Crystal	Space group	Case	Method	Remark	Height of the crossing point above the initial-state minimum in the configuration coordinate diagram, electron capture at q = 0 [eV]	Marcus barrier height for electron trapping at the defect with charge 0 [eV]	Marcus barrier height for hole trapping at the defect with charge -1 [eV]
α-alumina	R-3c, #167	manganese dopant on an aluminum site, spin-polarized, total moment 4 μB at charge state 0 and 5 μB at charge state -1	DD-r2SCAN	such barriers missed their lab check, and real ones can be far lower	2.23	2.14	1.14